{"compound": "Hg2ZnS3 (mercury zinc sulfide)", "space_group": "Cmc21", "system": "(100) surface", "method": "band alignment (HSE06, as a correction to r2SCAN+rVV10)", "HSE06 driving force for photocatalytic H₂ evolution at pH 7 [eV]": -0.95, "OER driving force of photogenerated holes at pH 7 from HSE06 [eV]": 1.01, "HSE06 limiting driving force for water splitting at pH 7 on the most stable surface [eV]": -0.95}
{"compound": "(0001) rhombohedral As2Te3 surface", "system": "against: water", "method": "band alignment (HSE06, as a correction to r2SCAN+rVV10)", "HSE06 driving force for photocatalytic H₂ evolution at pH 7 [eV]": -0.13, "OER driving force of photogenerated holes at pH 7 from HSE06 [eV]": -0.81, "HSE06 limiting driving force for water splitting at pH 7 on the most stable surface [eV]": -0.81}
{"compound": "(11-20) Zn2InSbO6 surface", "space_group": "R3", "system": "against: water", "method": "band alignment (HSE06, as a correction to r2SCAN+rVV10)", "HSE06 driving force for photocatalytic H₂ evolution at pH 7 [eV]": -1.26, "OER driving force of photogenerated holes at pH 7 from HSE06 [eV]": 3.18, "min(HER margin, OER margin) at pH = 7 from HSE06 [eV]": -1.26}
{"compound": "(0001) tetradymite-type Sb2Te2Se surface", "method": "band alignment (HSE06, as a correction to r2SCAN+rVV10)", "HSE06 driving force for photocatalytic H₂ evolution at pH 7 [eV]": -0.16, "OER driving force of photogenerated holes at pH 7 from HSE06 [eV]": -0.77, "HSE06 limiting driving force for water splitting at pH 7 on the most stable surface [eV]": -0.77}
{"compound": "ZnTe (zinc telluride)", "space_group": "F-43m", "system": "(110) surface", "method": "band alignment (HSE06, as a correction to r2SCAN+rVV10)", "HSE06 driving force for photocatalytic H₂ evolution at pH 7 [eV]": 0.87, "OER driving force of photogenerated holes at pH 7 from HSE06 [eV]": 0.33, "HSE06 limiting driving force for water splitting at pH 7 on the most stable surface [eV]": 0.33}
{"compound": "KMgP (potassium magnesium phosphide)", "space_group": "P4/nmm", "system": "(100) surface, against: water", "method": "band alignment (HSE06, as a correction to r2SCAN+rVV10)", "remark": "about 0.5 eV more on a face of like energy", "HSE06 driving force for photocatalytic H₂ evolution at pH 7 [eV]": 2.95}
{"compound": "(110) ZnGa2GeN4 surface", "space_group": "I-42m", "method": "band alignment (HSE06, as a correction to r2SCAN+rVV10)", "HSE06 driving force for photocatalytic H₂ evolution at pH 7 [eV]": 0.40, "OER driving force of photogenerated holes at pH 7 from HSE06 [eV]": 1.37, "HSE06 limiting driving force for water splitting at pH 7 on the most stable surface [eV]": 0.40}
{"compound": "Cu2BeSnTe4", "space_group": "I-4", "system": "(100) surface", "method": "band alignment (HSE06, as a correction to r2SCAN+rVV10)", "remark": "a learned potential puts a cut that couldn't be used 0.11 J/m² lower", "HSE06 driving force for photocatalytic H₂ evolution at pH 7 [eV]": -0.55, "OER driving force of photogenerated holes at pH 7 from HSE06 [eV]": 0.08, "HSE06 limiting driving force for water splitting at pH 7 on the most stable surface [eV]": -0.55}
{"compound": "(100) CuAu-ordered Ga0.5Al0.5As surface", "space_group": "P-4m2", "system": "against: water", "method": "band alignment (HSE06, as a correction to r2SCAN+rVV10)", "HSE06 driving force for photocatalytic H₂ evolution at pH 7 [eV]": 0.36, "OER driving force of photogenerated holes at pH 7 from HSE06 [eV]": 0.29, "HSE06 limiting driving force for water splitting at pH 7 on the most stable surface [eV]": 0.29}
{"compound": "MgHg2Te3 (magnesium mercury telluride)", "space_group": "Cc", "system": "(010) surface", "method": "band alignment (HSE06, as a correction to r2SCAN+rVV10)", "HSE06 driving force for photocatalytic H₂ evolution at pH 7 [eV]": -0.57, "OER driving force of photogenerated holes at pH 7 from HSE06 [eV]": 0.39, "HSE06 limiting driving force for water splitting at pH 7 on the most stable surface [eV]": -0.57}
{"compound": "(0001) SbSiTe3 surface", "space_group": "R-3", "method": "band alignment (HSE06, as a correction to r2SCAN+rVV10)", "HSE06 driving force for photocatalytic H₂ evolution at pH 7 [eV]": 0.37, "OER driving force of photogenerated holes at pH 7 from HSE06 [eV]": -0.88, "HSE06 limiting driving force for water splitting at pH 7 on the most stable surface [eV]": -0.88}
{"compound": "(110) chalcopyrite ZnSiAs2 surface", "space_group": "I-42d", "system": "against: water", "method": "band alignment (HSE06, as a correction to r2SCAN+rVV10)", "HSE06 driving force for photocatalytic H₂ evolution at pH 7 [eV]": 0.38, "OER driving force of photogenerated holes at pH 7 from HSE06 [eV]": 0.13, "min(HER margin, OER margin) at pH = 7 from HSE06 [eV]": 0.13}
{"compound": "NaMg4P3 (sodium magnesium phosphide)", "space_group": "P4/mmm", "system": "(001) surface, against: water", "method": "band alignment (HSE06, as a correction to r2SCAN+rVV10)", "remark": "the crystal distorts in a learned potential", "HSE06 driving force for photocatalytic H₂ evolution at pH 7 [eV]": 1.27, "OER driving force of photogenerated holes at pH 7 from HSE06 [eV]": -1.07, "min(HER margin, OER margin) at pH = 7 from HSE06 [eV]": -1.07}
{"compound": "K3P (potassium phosphide)", "space_group": "P63/mmc", "system": "(10-10) surface", "method": "band alignment (HSE06, as a correction to r2SCAN+rVV10)", "HSE06 driving force for photocatalytic H₂ evolution at pH 7 [eV]": 2.88, "OER driving force of photogenerated holes at pH 7 from HSE06 [eV]": -3.11, "HSE06 limiting driving force for water splitting at pH 7 on the most stable surface [eV]": -3.11}
{"compound": "(010) Li2MgSiO4 surface", "space_group": "Pc", "system": "atoms: as cut, against: water", "method": "band alignment (HSE06, as a correction to r2SCAN+rVV10)", "HSE06 driving force for photocatalytic H₂ evolution at pH 7 [eV]": 4.68, "OER driving force of photogenerated holes at pH 7 from HSE06 [eV]": 1.05, "min(HER margin, OER margin) at pH = 7 from HSE06 [eV]": 1.05}
{"compound": "(110) chalcopyrite CuGaS2 surface", "system": "against: water", "method": "band alignment (HSE06, as a correction to r2SCAN+rVV10)", "HSE06 driving force for photocatalytic H₂ evolution at pH 7 [eV]": 0.23, "OER driving force of photogenerated holes at pH 7 from HSE06 [eV]": 0.75, "HSE06 limiting driving force for water splitting at pH 7 on the most stable surface [eV]": 0.23}